Calculated properties

thermal atomic layer deposition of W on W(110) from WCl<sub>5</sub> and H<sub>2</sub>O, with WCl<sub>5</sub> dosed first, doses: 10 Pa for 2 s then 100 Pa for 10 s, with 5 s purges by a mean-field microkinetic model on r²SCAN+rVV10//rev-vdW-DF2 (worse than guessing on published processes) (remark: this model missed its lab check; saturation is unsure, as dense layers rebuild the surface; no growth of W, with solid W17O47 favoured; that may be false, as this functional puts deposition too far uphill) => net W growth per cycle (100 °C) 0.00 atoms/nm², net W growth per cycle (200 °C) 0.00 atoms/nm², net W growth per cycle (300 °C) 0.00 atoms/nm², net W growth per cycle (400 °C) 0.00 atoms/nm²